Computed values

With MACE-MPA-0 (machine-learned potential), we obtain for Si₂GeO₆ (space group C2) an energy of mixing ΔE_mix (reference states: SiO₂ and GeO₂, both in space group P3121) of 8.070 meV/atom.